Simulation summary

amorphous InGaZnO4 of low density (5.24 g/cm³), O atom (bonded to 2 In and 1 Zn; to 2 In, 1 Ga and 1 Zn without the defect; 3.63 Å from the defect) at an O vacancy holding one H (charge -1; as H on metal; the missing O was bonded to 2 Ga and 1 Zn; nearest metals Zn at 1.5 Å, Ga at 1.7 Å, Ga at 2.1 Å, In at 3.3 Å and In at 3.8 Å) | DFT-r2SCAN (remark: such values missed their lab check; a learned potential made the glass; metals trap two of the electrons, and in HSE06 such forms are almost never as stable as charge +1) | quadrupole coupling C_Q of ¹⁷O: 3.28 MHz | field-gradient asymmetry η: 0.78